First-principles data

Within r2SCAN ΔSCF on r2SCAN+rVV10 geometries, a Br atom (in Br3Si; bonded to Si, and to Hf of the surface; one of 2 alike) of reacted SiBr4 (split into Br3Si (on Hf and O) and Br (on Hf)) on hydroxylated m-HfO2(-111) slab with 2.3 singly coordinated and 2.3 bridge-bonded OH groups per nm² of surface (0.76 nm⁻² coverage) (remark: not checked against measurements; other products may be lower) is found to have a Br 3d5/2 binding energy minus that of Br bonded to Si in gaseous SiBr4 of -1.84 eV, an initial-state contribution to the Br 3d5/2 core-level shift relative to Br bonded to Si in gas-phase SiBr4 of -0.52 eV and a Br 3d5/2 BE shift due to final-state effects, referenced to Br bound to Si in SiBr4 vapor of -1.32 eV. the breakup of surface-bound SiClI2 into surface-bound SiClI and I fragments on (021)-oriented, Si-terminated C49 TiSi2 (crystal axes chosen so that a < c < b) was studied in rev-vdW-DF2 (remark: this method missed its lab check; the surface itself rearranges; an adsorbate has partly split; further bonds break past the saddle), where its activation barrier relative to the adsorbed reactant equals 0.14 eV. An I atom (bonded to Si, and to 2 Ni of the surface) of intact adsorbed SiI4 on bare NiSi(010), in the setting Pnma, whose b is the shortest axis (coverage 0.89 per nm²) was studied in PBEsol ΔSCF on r2SCAN+rVV10 geometries (remark: not checked against measurements; the thin slab distorts; the surface is metastable, as it has a lower form; partly dissociated, with a bond stretched by over 18%; at best metastable, as a reacted form is lower), where its I 3d5/2 binding energy shift relative to I bonded to Si in gas-phase SiI4 (work function of the adsorbate-free surface added) equals -2.26 eV. The etch step (*O)2Si(OH)2 + H2O(g) → (*O)Si(OH)3 + *OH (H2O breaking the Si-O back bond, with a neighbouring group of the surface as the proton's relay; once the site has reacted with 1 H2O) on SiO2 (amorphous, free surface OH: 1.4 nm⁻²) (scission of the 1.63 Å bond at the Si with starting Si-O bonds of 1.61, 1.63, 1.63 and 1.64 Å, in-plane cell area 1.45 nm²) was studied in HSE06-D3(BJ)//r2SCAN+rVV10 (remark: not checked against measurements; one patch of a glass that a learned potential made; one site of one small amorphous model; the surface is metastable, as it has a lower form), where its E_ads of the reactant (negative if bound) equals -0.66 eV and its energy of reaction from isolated reactants to product at the most favorable site sampled equals -0.67 eV. Within hybrid DFT (HSE06), Mn at the B position in cubic boron nitride (charge +2, spin 1, about Td symmetry, nucleus: Mn with 4 N at 1.73 Å, part of the defect and with the most spin) (remark: transition-metal guests' couplings missed their lab check; the orbital term is left out, and may be large) is found to have a ⁵⁵Mn principal hyperfine coupling constant of smallest magnitude of -45.4 MHz, a ⁵⁵Mn principal hyperfine coupling constant of intermediate magnitude of -45.4 MHz, a ⁵⁵Mn principal hyperfine coupling constant (largest in magnitude) of -45.4 MHz and a core contribution to the isotropic hyperfine coupling A_iso(⁵⁵Mn) of -272 MHz. Br-covered GaAs(110) at a coverage of 3.0 Br atoms/nm², starting from the clean surface (1.35 nm² supercell) was studied in r2SCAN+rVV10 (remark: a rebuilt layer, which a real surface needn't reach; this method missed its lab check on level shifts), where its E_VBM − E_vac for the upper half of the slab equals -5.95 eV and its conduction band minimum of the slab's upper half relative to vacuum equals -4.76 eV. Within HSE06-D3(BJ)//r2SCAN+rVV10, the etch step (*Ge)3GeI + I2(g) → (*Ge)2GeI2 + *GeI (I2 breaking the Ge-Ge back bond) on Ge(111), with one H on each top Ge atom (1.25 nm² cell) (remark: r2SCAN+rVV10 missed its lab check on barriers; a lower path may exist; other bonds change too) is found to have a reaction barrier with respect to the adsorbed reactant of 1.91 eV, an ETS relative to the separated reactants of 1.33 eV and an Ea,overall (largest rise from any state to a later one) of 1.91 eV. Within rev-vdW-DF2, Ni(tmeda)(C2H4)Cl adsorbed on Al-terminated NiAl(100) (tmeda: tetramethylethylenediamine) (remark: a bond is so stretched that an adsorbate may be little more than its pieces; some starts fell apart, so it may be short-lived) is found to have a net charge of the adsorbed species by Bader analysis of -2.00 e, a work function shift on adsorption at 1 adsorbate per 1.49 nm² of -1.12 eV and a highest unscaled harmonic adsorbate frequency ω_max of 3054 cm^-1. Ti replacing Mo at the coincidence heterointerface of the tetragonal polymorph of MoSi2, (110) face, and the Ta-terminated (0001) face of WC-prototype TaN (0.71 nm² of interface per solute atom, surface cell ratio 4:9, relative rotation 0.1°, residual TaN strain 2.8% / 2.5%) was studied in RPBE (remark: the same calculation in r2SCAN missed its lab check; an idealized interface, with no sites tried inside the TaN; the conductor would break within itself first), where its change in ideal work of separation per segregant atom, Rice-Wang thermodynamic model, segregant on the TaN fracture surface (negative if embrittling) equals 1.35 eV. the reaction CO* → C* + O* on Al-terminated RuAl(100) precovered with 11.2 CO per nm² (1.07 nm² cell) was studied in rev-vdW-DF2 (remark: not checked against measurements; an adsorbed state may be short-lived; the layer rearranges into a higher form than its reference, and a lower one may exist), where its energy change of the surface reaction, each species adsorbed on its own equals 0.56 eV. the gas-phase ligand exchange Co(Me-amd)2 + Al(CH3)3 → Co(Me-amd)(CH3) + Al(Me-amd)(CH3)2 (Me-amd: N,N'-dimethylacetamidinate) was studied in transition-state theory with Eckart tunneling on ωB97M-V//ωB97X-D3(BJ) (remark: not checked against measurements; in ωB97M-V at 300 °C it's limited by collisions, so only an upper bound; overstated, as the saddle lies below the reactants), where its log₁₀ reaction probability per collision (100 °C, high-pressure limit) equals 0.0, its log₁₀ reaction probability per collision (200 °C, high-pressure limit) equals 0.0, its log₁₀ reaction probability per collision (300 °C, high-pressure limit) equals -0.2 and its log₁₀ reaction probability per collision (400 °C, high-pressure limit) equals -0.8. Within DFT (r2SCAN), Sn on Zn's site in zinc-blende ZnSe (F-43m) (charge +2, atom: Zn with 4 Se at 2.42 to 2.55 Å, 4.1 Å from the defect) is found to have a ground-state Bader charge of Zn of 0.80 e and a Bader charge difference Δq of Zn (defective minus pristine crystal) of 0.00 e. Within HSE06 on r2SCAN+rVV10 geometries, a free-standing Hf0.5Zr0.5O2 slab (parent phase: tetragonal P42/nmc, orientation: (100), cation layers: 8) (3.6 × 3.6 × 5.2 Å indexing cell, Hf,Zr alternating planes, 2 N for 3 O, 1× on each face per 37 Å²) (remark: not checked against measurements; it may have no barrier to the lower form; only metastable; the k-mesh can miss a band edge) is found to have an ionization potential (IP) at the face with the higher vacuum level of 6.19 eV, an ionization energy (IE) on the side with the lower vacuum energy of 5.95 eV, an electron affinity (E_vac − EC), higher-E_vac face of 1.82 eV, an electron affinity relative to the lower of the film's two vacuum levels of 1.58 eV and a calculated band gap Eg (counting any surface states) of 4.37 eV. the gas-phase dissociative ionization e⁻ + CoCp(CO)(thf) → CoCp(CO)⁺ + THF + 2 e⁻ (thf: tetrahydrofuran) was studied in B2GP-PLYP-D3(BJ)//ωB97X-D3(BJ) (remark: not checked against measurements; a ground state's spin is unsure; spin-contaminated), where its thermochemical threshold at 0 K equals 7.56 eV. Within r2SCAN on r2SCAN+rVV10 geometries, a C atom (bonded to 3 H and Pt; C-Pt 2.12 Å) of intact adsorbed Pt(MeCp)Me3 on clean c-TaN(100) with a distorted structure (0.65 nm⁻² coverage) (remark: the thin slab distorts; the surface is metastable, as it has a lower form; partly dissociated, with a bond stretched by over 18%) is found to have a ground-state Bader charge of C of -0.11 e, a final-state partial charge on C from Bader analysis, including the charge of the core hole of -1.08 e and a ΔN_Bader of the adsorbate (core-hole state minus ground state, overestimates charge transfer) of 0.45. Within binary-encounter-Bethe (BEB) theory on G0W0 levels//ωB97X-D3(BJ), gaseous InH(NH2) (name: amidohydridoindium) (remark: not checked against measurements) is found to have a total electron-impact ionization cross section at 50 eV of 7.75 Å², a total electron-impact ionization cross section at 70 eV of 8.11 Å², a total electron-impact ionization cross section at 100 eV of 7.89 Å², a total electron-impact ionization cross section at 200 eV of 6.42 Å², a total electron-impact ionization cross section at 500 eV of 3.92 Å² and a total electron-impact ionization cross section at 1000 eV of 2.43 Å². Within HSE06 on r2SCAN geometries, interstitially incorporated Ge in H-containing amorphous SiBCN (8% H) (q = +4, EF = Eg/2 above the VBM, average of the lowest-energy sites of all cells) (remark: not checked against measurements; the glass is a bond-switching model; the guest binds to a flaw of the glass in some cells; charge or spin leaves the guest in some cells; the glass settled further in some cells; this method may prefer other sites) is found to have a formation energy with μ_Ge set to the energy of an isolated Ge atom of 0.89 eV. A Zn atom (bonded to 4 O; 3.21 Å from the defect) at interstitial H (charge -1; as H on metal; nearest metals Zn at 1.7 Å, Zn at 1.8 Å, Zn at 2.9 Å, Zn at 2.9 Å and In at 3.1 Å) in amorphous In-Ga-Zn oxide (In:Ga:Zn = 5:1:6) was studied in HSE06 on r2SCAN geometries (remark: such values missed their lab check; a learned potential made the glass; usually not the lowest form at this charge), where its ⁶⁷Zn NMR quadrupolar coupling parameter C_Q equals 23.8 MHz. a pair of neutral Tc and Re atoms in vacuum (head-on impact, CM-frame energies, lowest electronic state obtained) was studied in scalar-relativistic Hartree-Fock (remark: not checked against measurements), where its minimum internuclear distance at a collision energy of 300 eV equals 0.947 angstrom, its minimum internuclear distance at a collision energy of 1000 eV equals 0.718 angstrom and its minimum internuclear distance at a collision energy of 3000 eV equals 0.528 angstrom. Within HSE06-D3(BJ) on r2SCAN+rVV10 geometries, a single HF molecule on free-standing 1H-MoS2 monolayer with a nearest top-bottom pair of S vacancies (remark: r2SCAN+rVV10 missed its lab check on the few such cases measured; one such state, which may not be the lowest) is found to have a dissociative chemisorption energy relative to the free gas molecule of -1.58 eV. Within transition-state theory on r2SCAN+rVV10, an isolated Ga adatom on W(100) (remark: this method missed its lab check on barriers; the slab's magnetism may be an artefact) is found to have a per-path rate constant for hopping in the direction with the second-lowest barrier at 25 °C of 2.8e-15 s⁻¹, a per-path rate constant for hopping in the direction with the second-lowest barrier at 100 °C of 8.3e-10 s⁻¹, a per-path rate constant for hopping in the direction with the second-lowest barrier at 250 °C of 0.0015 s⁻¹ and a per-path rate constant for hopping in the direction with the second-lowest barrier at 400 °C of 4.3 s⁻¹. Ti on Si's site (2.1 Å into the amorphous SiO2 from the electrode's outer plane; nearest its centre are Ti at 0.0 Å, O at 1.9 Å and O at 1.9 Å) in a stack of TiN(001)–amorphous SiO2–TiN(001) junction with O added at an areal density of 1.7 nm⁻² was studied in PBEsol on r2SCAN geometries (remark: atoms' shifts narrowly missed their lab check; one small model of the interface), where its defect-induced ΔEB(Ti 2p) (initial state, one atom 2.9 Å from the defect center, lower of 2 distinct values there) equals 0.01 eV, its initial-state contribution to the defect-induced Ti 2p binding-energy shift ΔEB of an individual atom 2.9 Å from the defect center (algebraically higher of 2 distinct shifts at that distance) equals 0.09 eV, its change in initial-state Ti 2p binding energy caused by the defect at one atom 3.1 Å from its centre equals -0.20 eV, its change in initial-state Si 2p binding energy caused by the defect at one atom 3.2 Å from its centre equals -0.47 eV, its change in initial-state O 1s binding energy caused by the defect at one atom 3.3 Å from its centre equals -0.36 eV and its change in initial-state Ti 2p binding energy caused by the defect at one atom 3.3 Å from its centre equals -0.06 eV. Within r2SCAN+rVV10, Ga(C2H5)3 adsorbed on a bare Pd(111) slab (undissociated, 0.95 molecules/nm²) (remark: at best metastable, as a reacted form is lower in r2SCAN+rVV10) is found to have a minimum Ga-Pd distance between adsorbate Ga and surface Pd of 2.60 angstrom, a largest change in Ga-C bond length on adsorption of 0.032 angstrom and a largest change in C-H bond length on adsorption of 0.018 angstrom. An In atom (bonded to 6 O; 3.47 Å from the defect) at interstitial H (charge -1; as a hydroxyl; nearest metals Zn at 2.3 Å, In at 2.5 Å, In at 2.7 Å, In at 2.8 Å and In at 2.9 Å) in amorphous ternary oxide containing indium and zinc in a mole ratio of 2 to 1 was studied in DFT (r2SCAN) (remark: such values missed their lab check, which had only other elements; a learned potential made the glass; it may ionize in a larger cell; metals trap two of the electrons, and in HSE06 such forms are almost never as stable as charge +1), where its ¹¹⁵In C_Q equals 189 MHz and its electric field gradient asymmetry parameter equals 0.51. A Cl atom (bonded to In of the surface) of reacted SiH2Cl2 (split into ClH2Si (on P) and Cl (on In)) on clean InP(110) (0.68 nm⁻² coverage) was studied in r2SCAN+rVV10 (remark: other products may be lower), where its bond length between adsorbate Cl and surface In equals 2.38 angstrom and its z coordinate relative to the highest non-hydrogen atom of the slab without adsorbate equals 1.7 angstrom. Bi-substituted In2O3 (Ia-3, 3.12% of In atoms replaced, dopant density 9.5×10²⁰ cm⁻³) (ordered array of neutral impurities, 6 nearest-neighbor O, pure host's r2SCAN lattice, local symmetry -3, spin-orbit coupling neglected) was studied in HSE06 on r2SCAN geometries (remark: not checked against measurements; another form is close in energy, and other methods may prefer it), where its calculated Ē(Bi s, gap) − EV equals 1.23 eV, its calculated bottom of the Bi s level in the gap, above the valence band edge equals 1.22 eV, its calculated top of the Bi s level in the gap above the valence band edge equals 1.24 eV, its Bi s gap-state filling equals 100 % and its Bi site projection of the Bi s impurity level in the gap equals 27 %. The band of the bend of OH bonded to two Al (mixed with the rock of CH3 bonded to Si; the lower in wavenumber of 2 such; 6 modes per cell) at the reacting site before the step O-SiMe3* + TiCl4 → O-TiCl3* + SiMe3Cl (earlier: SiMe3(NMe2) binds at O-H and loses NMe2 as HNMe2) on hydroxylated α-Al2O3(0001) (15.3 bridging OH/nm²) (1.4 nm² surface cell) was studied in rev-vdW-DF2 (remark: not checked against measurements), where its absolute IR intensity A per cell (E-field perpendicular to the surface) equals 76 km/mol. An O atom (bonded to 2 Ga and 1 Zn; to 3 Ga without the defect; 3.90 Å from the defect) at an O vacancy with one H 2.4 Å away (charge -1; as H on metal; the missing O was bonded to 3 Ga; the metals nearest to the vacant site are Ga at 1.4 Å, Zn at 2.0 Å, Ga at 2.3 Å, Zn at 3.0 Å and Ga at 3.2 Å) in amorphous In-Ga-Zn oxide (In:Ga:Zn = 1:2:1) was studied in DFT (r2SCAN) (remark: such values missed their lab check; a learned potential made the glass; metals trap two of the electrons, and in HSE06 such forms are almost never as stable as charge +1), where its electric quadrupole coupling constant C_Q of the O-17 nucleus equals 4.42 MHz and its electric field gradient asymmetry parameter equals 0.64. Within LAK on r2SCAN geometries, a Zn atom (bonded to 4 O; 3.10 Å from the defect) at interstitial H (charge +1; as a hydroxyl; nearest metals Ga at 2.4 Å, Zn at 2.5 Å, Ga at 2.6 Å, Zn at 3.1 Å and Zn at 3.1 Å) in amorphous Ga-Zn oxide (Ga:Zn = 1:1) (remark: such values missed their lab check; a learned potential made the glass; includes a lasting rearrangement of the glass) is found to have a ⁶⁷Zn NMR quadrupolar coupling parameter C_Q of 31.0 MHz. a shorted capacitor of wurtzite Al0.67Sc0.33N (0001) on Mo(110) and under Ru(0001) (8 cation planes thick, ordered alloy with zigzag chains of the rarer cation, bcc Mo and hcp Ru strained to fit the film, abrupt single-domain model, polarized away from the top interface) was studied in TASK on r2SCAN+rVV10 geometries (remark: the same calculation in HSE06 missed its lab check), where its Φn (P pointing away from the interface) equals 1.98 eV, its conduction-band offset from the electrode Fermi level (P toward the interface) equals 1.73 eV, its hole Schottky barrier height with polarization pointing away from the interface equals 1.92 eV and its hole barrier height for polarization directed toward the interface equals 2.17 eV. Ni at the Ti position in RuTi (Pm-3m) was studied in PBEsol on r2SCAN geometries (remark: not checked against measurements), where its dissolution energy of Ni with elemental bulk Ni and Ti as reference states equals 2.21 eV. an isolated Mn adatom on Mg(0001) was studied in transition-state theory on r2SCAN+rVV10 (remark: this method missed its lab check on barriers; only a scale, as the barrier is under 3 kT), where its surface-diffusion hop rate per path, lowest-barrier direction, 25 °C equals 8.6e+11 s⁻¹, its surface-diffusion hop rate per path, lowest-barrier direction, 100 °C equals 9.7e+11 s⁻¹, its surface-diffusion hop rate per path, lowest-barrier direction, 250 °C equals 1.1e+12 s⁻¹ and its surface-diffusion hop rate per path, lowest-barrier direction, 400 °C equals 1.2e+12 s⁻¹.